r2SCAN on r2SCAN+rVV10 geometries predicts that a free-standing (001) film of 6 cation layers cut from polar orthorhombic (Pca21) HfO2 (polar axis c, 1×2 cell, with 2 × (OH⁻ added on the positive face and H⁺ added on the negative face), doped with 1 Mg for Hf and 1 O vacancy per 52 Å² cell, dopants in the middle layers) (remark: not checked against measurements; the doped film is only metastable) has a solution energy (taking up rock-salt MgO and giving off monoclinic HfO2) of 0.800 eV per Mg.